r2SCAN predicts that Y2Sc2Ge2N (I4/mmm) has a net spin moment of 0.12 μB per atom.
r2SCAN predicts that Ni2Pt3Au (P4/mmm) has a resistivity × MFP, worst axis of 10.2 ×10⁻¹⁶ Ω m² and a current spin polarization of 41 %.
r2SCAN gives LiCoC4O4 (P-43m) a C–O nearest-neighbor distance of 1.16 Å, a Co–C nearest-neighbor distance of 1.73 Å and a Li–O nearest-neighbor distance of 1.92 Å.
r2SCAN gives MnAu3Zn (P21/m) a calculated Eg^SOC of 0.00 eV.
r2SCAN gives CaScPt2Ga (I-4m2) a density of states at the Fermi energy including spin-orbit interaction of 0.44 per eV per atom.
r2SCAN+U gives CaNiSi2O6 clinopyroxene an E_f of -2.88 eV atom⁻¹.
r2SCAN+rVV10 gives BaAg2Br4 (I-42d) an in-plane (ab) electron effective mass of 0.34 m₀ and a me*[001] of 0.33 m₀.
r2SCAN predicts that ordered ZnTe0.5S0.5 (P-4m2) has a r2SCAN band gap before spin-orbit correction of 1.42 eV. Measurements on ZnTe0.5S0.5 (alloy) find a band gap of 2.36 eV.
r2SCAN predicts that Na2MgHf2S6 (C2/m) has a mh* along b of 0.54 m₀, a mh* along a of 0.55 m₀ and a mh* (⊥ ab plane) of 14 m₀.
HSE06 gives K3Dy3PaS8 (R-3m) (remark: 4f levels left out) a calculated lowest direct bandgap of 1.84 eV.
r2SCAN predicts that ordered Hf0.125Zr0.875 (Immm) has a R at λ = 450 nm of 59 %, a R at λ = 550 nm of 59 %, a R at λ = 633 nm of 61 % and a R at λ = 650 nm of 61 %.
r2SCAN predicts that AgAuBi (P4/nmm) has a Bi 6p orbital occupancy per atom of 3.4 and an occupied Bi 6p band center relative to the Fermi level of -3.29 eV.